First-principles data

When CHCHCHCHCHCH/Rh(111) is calculated with rev-vdW-DF2, the nearest surface Rh distance from adsorbate C is 2.04 Å and the maximum C–C bond distance in the adsorbate is 1.46 Å.
We ran rev-vdW-DF2 on CH3N(C)CH3 on Al/Rh-terminated RhAl(110) and found that its nearest surface Rh distance from adsorbate C is 2.00 Å and its max. C-N bond length (adsorbate) is 1.47 Å.